{"formula": "(110)-oriented TiRu3RhAl3 surface", "sg": "P4mm", "case": "t_film = 4.2 Å", "xc": "r2SCAN meta-GGA", "electronic density of states near the Fermi level (within about 0.2 eV) [states/eV per atom]": 1.022}
{"formula": "Ba2In6Sn", "sg": "P-3m1", "xc": "r2SCAN meta-GGA", "electronic density of states near the Fermi level (within about 0.2 eV) [states/eV per atom]": 0.471}
{"formula": "(001)-oriented Au3In2Bi2 surface", "sg": "C2/m", "case": "t_film = 17.2 Å", "xc": "optB88-vdW", "electronic density of states near the Fermi level (within about 0.2 eV) [states/eV per atom]": 0.376}
{"formula": "Co2Ni3Al2", "sg": "C2/m", "xc": "r2SCAN meta-GGA", "electronic density of states near the Fermi level (within about 0.2 eV) [states/eV per atom]": 0.640, "DOS spin polarization near EF [%]": -44.48, "largest single-site spin moment (m_max) [Bohr magnetons]": 1.750}
{"formula": "(100)-oriented LuAu3 surface", "sg": "Pmmn", "case": "t_film = 7.4 Å", "xc": "WC", "remark": "doubtful", "electronic density of states near the Fermi level (within about 0.2 eV) [states/eV per atom]": 0.355}
{"formula": "Mg5Rh4Pt", "sg": "P4/mmm", "xc": "r2SCAN+SOC", "electronic density of states near the Fermi level (within about 0.2 eV) [states/eV per atom]": 0.455}
{"formula": "Sc6AgTe2", "sg": "P-62m", "case": "(10-10) surface, 6.7 Å film", "xc": "rev-vdW-DF2", "electronic density of states near the Fermi level (within about 0.2 eV) [states/eV per atom]": 1.552}
{"formula": "ScRuIn", "case": "(10-10) film, ~11 Å thick, indexed on the ordered crystal's axes", "xc": "HSE06 hybrid DFT", "electronic density of states near the Fermi level (within about 0.2 eV) [states/eV per atom]": 0.537}
{"formula": "MgMnSi", "sg": "P4/nmm", "case": "(100) surface, 9.5 Å film", "xc": "BEEF-vdW", "electronic density of states near the Fermi level (within about 0.2 eV) [states/eV per atom]": 0.677, "DOS spin polarization near EF [%]": -12.12, "largest single-site spin moment (m_max) [Bohr magnetons]": 2.649}
{"formula": "(101)-oriented Sc5Au4In surface", "sg": "P4/mmm", "case": "t_film = 9.9 Å", "xc": "DFT-LDA", "electronic density of states near the Fermi level (within about 0.2 eV) [states/eV per atom]": 1.031}
{"formula": "Ba4Sr2Ca3", "sg": "C2/m", "case": "(010) surface, 9.3 Å film", "xc": "r2SCAN+rVV10", "electronic density of states near the Fermi level (within about 0.2 eV) [states/eV per atom]": 1.612}
{"formula": "(10-10)-oriented Y3NiAl3Ge2 surface", "sg": "P-62m", "case": "t_film = 17.9 Å", "xc": "HSE12s", "electronic density of states near the Fermi level (within about 0.2 eV) [states/eV per atom]": 0.349}
{"formula": "CrRh", "sg": "P4/mmm", "case": "(110) surface, 9.2 Å film", "xc": "DFT (PBEsol)", "remark": "doubtful", "electronic density of states near the Fermi level (within about 0.2 eV) [states/eV per atom]": 1.357, "DOS spin polarization near EF [%]": 7.66, "largest single-site spin moment (m_max) [Bohr magnetons]": 2.413}
{"formula": "NiAu2Zn3", "case": "(101) film, ~9 Å thick, indexed on the ordered crystal's axes", "xc": "r2SCAN meta-GGA", "electronic density of states near the Fermi level (within about 0.2 eV) [states/eV per atom]": 0.292}
{"formula": "WMo2Ge6", "sg": "Fmmm", "xc": "r2SCAN-L", "electronic density of states near the Fermi level (within about 0.2 eV) [states/eV per atom]": 0.201}
{"formula": "Ti6In2N", "case": "(111) film, ~10 Å thick, indexed on the ordered crystal's axes", "xc": "DFT-LDA", "electronic density of states near the Fermi level (within about 0.2 eV) [states/eV per atom]": 1.490}
{"formula": "MnCuGa", "case": "(11-20) film, thickness ~8 Å, Ag replacing the outermost Cu atoms", "xc": "DFT (PBEsol)", "electronic density of states near the Fermi level (within about 0.2 eV) [states/eV per atom]": 0.699, "DOS spin polarization near EF [%]": -49.94, "largest single-site spin moment (m_max) [Bohr magnetons]": 3.171}
{"formula": "(0001)-oriented Au surface", "sg": "R-3m", "case": "t_film = 14.3 Å", "xc": "DFT (PBEsol)", "electronic density of states near the Fermi level (within about 0.2 eV) [states/eV per atom]": 0.312}
{"formula": "Ba2Pt6GeAs", "sg": "R-3m", "case": "(11-20) surface, 6.7 Å film", "xc": "HSEsol", "electronic density of states near the Fermi level (within about 0.2 eV) [states/eV per atom]": 0.378}
{"formula": "(001)-oriented ScPdGa surface", "sg": "Pnma", "case": "t_film = 7.5 Å", "xc": "HSE06 hybrid DFT", "electronic density of states near the Fermi level (within about 0.2 eV) [states/eV per atom]": 0.538}
{"formula": "TiNi5", "sg": "Cmmm", "xc": "MS-PBEl", "electronic density of states near the Fermi level (within about 0.2 eV) [states/eV per atom]": 1.081}
{"formula": "(110)-oriented CdSn3Te4 surface", "sg": "P4/mmm", "case": "t_film = 15.5 Å", "xc": "r2SCAN+SOC", "remark": "doubtful: the k-mesh, or the interpolation on it, may be too coarse", "electronic density of states near the Fermi level (within about 0.2 eV) [states/eV per atom]": 0.146}
{"formula": "Fe2Ga2S5", "sg": "P63/mmc", "case": "sheet, 1-layer-thick film", "xc": "r2SCAN+SOC", "remark": "not the ground state; doubtful: the cells may differ in a second way, such as a distortion that only some of them made, so their differences needn't come from the stated change", "electronic density of states near the Fermi level (within about 0.2 eV) [states/eV per atom]": 0.510}
{"formula": "(110)-oriented Sc5CoGa4 surface", "sg": "P4/mmm", "case": "t_film = 4.5 Å", "xc": "HSE06 hybrid DFT", "electronic density of states near the Fermi level (within about 0.2 eV) [states/eV per atom]": 0.447, "DOS spin polarization near EF [%]": 1.22, "largest single-site spin moment (m_max) [Bohr magnetons]": 1.806}